Simulation summary

m-ZrO$_2$($\bar{1}$11) surface hydroxylated with 4.5 bridge-bonded OH per nm², reaction O-Zr(C5H5)(NMe2)2* + O3 → O-Zr(NMe2)2(C5H5O3)* (oxidant's insertion; following O-H* + ZrCp(NMe2)3 → O-Zr(C5H5)(NMe2)2* + HNMe2; the grafted Zr is bonded to two O of the surface), 1.33 nm² cell by r²SCAN+rVV10 -> ΔZPE of the transition state relative to the separated reactants 0.04 eV, change in zero-point energy from the separated reactants to the product 0.12 eV
Al diffusion in the Cu bulk by GGA-PBEsol (remark: the same calculation in r2SCAN missed its lab check) -> sum of migration energy and any defect formation energy 1.98 eV